* antipolar orthorhombic Hf0.5Zr0.5O2 (space group Pbca) in which aluminum substitutes for 6.25% of the cations and chlorine for 3.12% of the anions, zero stress, one Hf15Zr15Al2O62Cl2 special quasirandom structure (SQS): r2SCAN+rVV10 (remark: not checked against measurements) shortest lattice parameter of the pseudocubic cell 5.008 Å, pseudocubic lattice parameter b_pc, with a_pc ≤ b_pc ≤ c_pc 5.082 Å, longest edge of the pseudocubic cell 5.264 Å
* Cu–CH3NC(CH2)NCH3 bond scission in Cu(CH3NC(CH2)NCH3)* on the Al/Cu-terminated (101) surface of θ-CuAl2, giving Cu* + CH3NC(CH2)NCH3*: harmonic transition-state theory on optB88-vdW//rev-vdW-DF2 (remark: the same calculation in rev-vdW-DF2 missed its lab check on barriers; the saddle has no imaginary mode on a rigid slab) log10(k_1/s⁻¹), forward step, T = 200 °C 8.2, log10(k_1/s⁻¹), forward step, T = 300 °C 9.0, log10(k_1/s⁻¹), forward step, T = 400 °C 9.6, log₁₀(k_−1/s⁻¹), reverse step, per site with θ = 1 for each reacting adsorbate, T = 300 °C 7.7
* CH3 adsorbed on Al-terminated RuAl(100) precovered with 5.6 Cl per nm², 1.07 nm² cell: RPBE//rev-vdW-DF2 (remark: the same calculation in rev-vdW-DF2 missed its lab check on clean surfaces; the search may have missed a lower arrangement of the layer) surface binding energy of the adsorbate, E_b (negative if bound) -1.59 eV, change in adsorption energy relative to the clean surface (positive = weaker binding) 0.45 eV
* first intermediate in the aqueous hydrolysis of the Si-N bond of Si(OH)3-NHSi(NH2)3 (a cluster model of silicon nitride), 3 further explicit waters, in pure water, associative path; at this point: adduct: B3LYP-D4/C-PCM Si–N distance to the leaving group 1.754 Å
* B on Ni's site in amorphous Ni50Zr50, mean over sites: PBEsol on r2SCAN geometries (remark: not checked against measurements; a learned potential made the glass; only 2 sites gave a value; sites were chosen for an easy hop of the host's atom) impurity–vacancy binding energy with a neighboring V_Ni (positive values mean attraction) 0.12 eV, ΔE‡ for the hop into a neighboring Ni vacancy 1.04 eV
* reaction Rh(hfac)(CO)2(g) + 5/3 O3(g) → Rh(s) + 5/2 CF2O(g) + 2 CO2(g) + 5/2 CO(g) + HF(g), hfac: hexafluoroacetylacetonate: RPBE//rev-vdW-DF2 (remark: this method missed its lab check, putting depositions too far uphill) ΔE_elec of reaction -11.49 eV, reaction free energy at 200 °C with each gas at 1 bar -15.61 eV, reaction free energy at 300 °C with each gas at 1 bar -16.42 eV, reaction free energy at 400 °C with each gas at 1 bar -17.22 eV
* amorphous Si2N2O surface bearing 1.7 NH2 groups, 3.4 OH groups and 3.4 NH groups per square nanometer, etch step (*O)Si(OH)3 + H2O(g) → *OH + Si(OH)4(g) (H2O breaking the last Si-O back bond; once the site has reacted with 2 H2O), at the silicon atom originally bound to oxygen at 1.62, 1.63, 1.63 and 1.68 Å, with the 1.68 Å bond being cleaved, 1.18 nm² slab model: transition-state theory on r2SCAN+rVV10 (remark: this method missed its lab check on barriers; a higher saddle may lie on the way; its edge-sharing tetrahedra may be unusually reactive; one patch of a glass that a learned potential made; one site of one small amorphous model; the surface is metastable, as it has a lower form) log10 of the elementary-step rate per free surface site in s⁻¹ from the gas at p = 1 Torr and T = 25 °C -8.9, log10 of the elementary-step rate per free surface site in s⁻¹ from the gas at p = 1 Torr and T = 250 °C -4.3, log10 of the elementary-step rate per free surface site in s⁻¹ from the gas at p = 1 Torr and T = 600 °C -1.7, log10 of the rate constant in s⁻¹ for passage from the adsorbed state through the TS at 25 °C -8.1, log10 of the rate constant in s⁻¹ for passage from the adsorbed state through the TS at 250 °C 0.7, log10 of the rate constant in s⁻¹ for passage from the adsorbed state through the TS at 600 °C 5.4
* Si0.5Ge0.5(100)-(2×1) with one H per dimer atom, after taking up 3.3 HF per nm², reaction HF(g) → HF(surface, split or whole), in-plane supercell area: 1.23 nm2: RPBE//r2SCAN+rVV10 (remark: r2SCAN+rVV10 missed its lab check on metals; a rebuilt layer, which a real surface needn't reach; one random arrangement of the alloy) mean ΔE_rxn from 2.4 nm⁻² up to this coverage -0.45 eV